DFT results

crystal & space group & system & method & acceptor level (0/-) above E$_{v}$ [eV] & acceptor level (0/-) below E$_{c}$ [eV] & double acceptor level (-/2-) above E$_{v}$ [eV] & double acceptor level (-/2-) below E$_{c}$ [eV] \\
\hline
SnF4 & I4/mmm & Ni on Sn's site & DD-RSH-CAM & 4.10 & 5.43 & 6.08 & 3.45 \\